Simulation summary

We ran PBEsol on rhombohedral Ga5P4Bi (R3m) and found that its formation energy is -0.24 eV per atom.